Calculations on GaAs, doped with 10^19.25 cm⁻³ Zn, grown at 875 °C with anion share 0.5 and 10^−1 bar of hydrogen, annealed at 475 °C with VASP (PBEsol) yield a log₁₀ of the valence-band hole concentration in cm⁻³ of 19.25, a log10 of the compensating charge concentration in cm⁻³ of 14.31, a log10 concentration at the solubility limit (at./cm³) of 20.70 and a chemical-potential supersaturation of -0.753 eV.

Calculations on Al-doped 4H-SiC (10^18.4 cm⁻³) grown at 1600 °C with an anion share of 0.8 with our DFT code (r2SCAN) yield a log₁₀ of the valence-band hole concentration in cm⁻³ of 17.75, an acceptor ionisation energy of 0.160 eV and a chemical-potential supersaturation of -1.13 eV.

Calculations on CuGaO2, doped with 10^20.7 cm⁻³ Mg, grown at 800 °C with anion share 1 and copper share 1 with our DFT code (r2SCAN) yield a log₁₀ of the valence-band hole concentration in cm⁻³ of 19.69, an acceptor ionisation energy of 0.452 eV and a log10 of the compensating charge concentration in cm⁻³ of 14.37.

Calculations on Tl-doped SnSe (10^18.44 cm⁻³) grown at 250 °C with an anion share of 1 with HSE (33% exact exchange) defect energies in mass action yield a log₁₀ of the valence-band hole concentration in cm⁻³ of 18.44 and a log10 of the compensating charge concentration in cm⁻³ of 12.27.